amorphous InGaZnO4 of low density (4.75 g/cm³), O atom (bonded to 1 In, 1 Ga and 1 Zn; 3.65 Å from the defect) at interstitial H (charge -1; as a hydroxyl; nearest metals Zn at 2.5 Å, Zn at 2.5 Å, Zn at 3.2 Å, Ga at 3.6 Å and In at 3.6 Å)
functional: r²SCAN
remark: not checked against measurements; a learned potential made the glass; metals trap two of the electrons, and in HSE06 such forms are almost never as stable as charge +1; without the cell's charged background, about 0.2 eV higher per unit of positive charge; with the core hole its sign may differ
initial-state O 1s binding-energy shift (relative to its element's mean in the defect-free film): -0.17 eV
initial-state O 1s binding-energy shift (relative to the same atom without the defect): -0.13 eV